Calculated properties

crystal; space group; theory; result
LaCoGa₆; P4/mmm; BEEF-vdW; "mean density of states in a window of roughly ±0.2 eV centred on EF 0.446 states/eV per atom; Voigt–Reuss–Hill shear modulus 40.12 GPa; Young's modulus E in the Hill approximation 102.4 GPa; elastic stiffness constant C11 132.5 GPa; elastic stiffness constant C12 39.43 GPa; elastic stiffness constant C13 54.36 GPa"
Na₂SnTe₃; Cmc2₁; DFT-r2SCAN; computed direct gap Eg,dir 1.396 eV